DFT results

| compound | space group | functional | theoretical band gap [eV] |
|---|---|---|---|
| ClF$_{5}$TcTl$_{2}$ | I4mm | HSE | 3.88 |
| Rb$_{2}$Te$_{4}$U | I4/mmm | HSE | 0.00 |
| C16H20N2O8 | P-1 | HSE | 2.66 |
| Mo$_{3}$N$_{2}$ | R-3m | HSE | 0.00 |
| CsCuKSb | Cmcm | HSE | 1.20 |
| K$_{2}$O$_{3}$Pd | P6$_{3}$/mcm | r²SCAN | 1.92 |
| Hf$_{2}$Sb$_{2}$Ti$_{3}$ | C2/m | r²SCAN | 0.00 |
| CaO$_{6}$Ra$_{2}$Ru | Fm-3m | r²SCAN | 0.00 |
| Cu$_{2}$MgSi | Cmcm | HSE | 0.00 |
| CrP$_{2}$RbSSe$_{6}$ | C2 | HSE | 2.44 |
| InSbSn | P3m1 | r2SCAN+rVV10 | 0.00 |
| Cd$_{2}$O$_{6}$PaSc | R3 | r²SCAN | 3.16 |